{"formula": "Ir2Lu2O7 pyrochlore", "case": "substitutional N on the O site (next to 4 Lu), 1 in 28", "xc": "GAM", "ΔE_sub [eV]": 5.12}
{"formula": "beryllium zinc telluride BeZn4Te5", "sg": "R3m", "case": "substitutional Ga on the Zn site (site 3 of 4), 1 in 16", "xc": "vdW-DF2", "remark": "doubtful: it includes the strain energy of another functional's geometry", "ΔE_sub [eV]": 1.03}